Sn3SSe2 (C2/c) (on the lattice of Pb3SSe2) was studied in r2SCAN (remark: without LO-TO splitting), where its ω_max(Γ) equals 165 cm^-1.
orthorhombic TiAg (Pmma) (biaxially strained by +1.2% in the (010) plane) was studied in r2SCAN (remark: without LO-TO splitting), where its ω_max(Γ) equals 210 cm^-1.
Ru2GeSb (Pmc21) was studied in PBEsol (remark: without LO-TO splitting), where its ω_max(Γ) equals 281 cm^-1.
Within r2SCAN, MnFeSi8 (Cmmm) (remark: doubtful; without LO-TO splitting) is found to have an ω_max(Γ) of 442 cm^-1.
monoclinic K2YBiS4 (P2/m) was studied in PET-OMAD-S (machine-learned potential) (remark: without LO-TO splitting), where its ω_max(Γ) equals 258 cm^-1.
Within HSE06, tetragonal MgZr2Au3 (P4/mmm) (cell parameters taken from MgTi2Au3) (remark: without LO-TO splitting) is found to have an ω_max(Γ) of 287 cm^-1.
Within MACE-MPA-0 (machine-learned potential), tetragonal Zr3AgZn2 (P4mm) (remark: without LO-TO splitting) is found to have an ω_max(Γ) of 168 cm^-1.
Within PET-OMAD-S (machine-learned potential), orthorhombic Ti3Mn (Immm) (pressure: 6 GPa) (remark: without LO-TO splitting) is found to have an ω_max(Γ) of 308 cm^-1.
tetragonal Ir2CuZn (P4mm) (uniaxial [100] strain of -1.5%) was studied in PBEsol (remark: without LO-TO splitting), where its ω_max(Γ) equals 229 cm^-1.
Within HSE06, cubic Y3InN (Pm-3m) (remark: without LO-TO splitting) is found to have an ω_max(Γ) of 407 cm^-1.
Within HSE06, trigonal K2Mg2Si2O7 (P-31m) (pressure: 3 GPa) (remark: without LO-TO splitting) is found to have an ω_max(Γ) of 960 cm^-1.
Cu2SiS3 (Cmc21) (+2.25% biaxial strain in the (010) plane, other dimensions held) was studied in PBEsol (remark: without LO-TO splitting), where its ω_max(Γ) equals 516 cm^-1.
tetragonal Ti2W (I4/mmm) (biaxially strained by +1.5% in the (001) plane) was studied in PBEsol (remark: without LO-TO splitting), where its ω_max(Γ) equals 282 cm^-1.
InAl2GaBAs5 (Cm) (+3% biaxial strain in the (001) plane, other dimensions held) was studied in PBEsol (remark: without LO-TO splitting), where its ω_max(Γ) equals 558 cm^-1.
NaIBr2 (P63/mmc) was studied in vdW-DF3-opt1 (remark: without LO-TO splitting), where its ω_max(Γ) equals 210 cm^-1.
Within rVV10, HfSe2I2 (C2/m) (remark: without LO-TO splitting) is found to have an ω_max(Γ) of 288 cm^-1.
Within SG4, In3GaP2Sb2 (Cm) (remark: without LO-TO splitting) is found to have an ω_max(Γ) of 318 cm^-1.
fluorite-type PtAl2 (uniaxial [111] strain of +1.2%) was studied in rVV10+SOC (remark: without LO-TO splitting), where its ω_max(Γ) equals 273 cm^-1.
Within HSE06, monoclinic ordered Hg0.2Zn0.8Se0.2Te0.8 (Cm) ((001) in-plane biaxial strain of +1.5%, no out-of-plane cell relaxation) (remark: without LO-TO splitting) is found to have an ω_max(Γ) of 196 cm^-1.
Within rVV10, monoclinic GeSbTe3 (P21/m) (pressure: 0.5 GPa) (remark: without LO-TO splitting) is found to have an ω_max(Γ) of 169 cm^-1.
Within PBEsol, monoclinic SnIn (C2/m) (remark: without LO-TO splitting) is found to have an ω_max(Γ) of 116 cm^-1.
Within LDA, cubic HfPdZn2 (F-43m) (remark: without LO-TO splitting) is found to have an ω_max(Γ) of 187 cm^-1.
FePtNi10 (C2/m) (-2.4% uniaxial strain along [010], other dimensions held) was studied in EAM (force field) (remark: without LO-TO splitting), where its ω_max(Γ) equals 332 cm^-1.
Within r2SCAN+D3(BJ), orthorhombic RuNO2F6 (Cmmm) (pressure: 1.5 GPa) (remark: without LO-TO splitting) is found to have an ω_max(Γ) of 2454 cm^-1.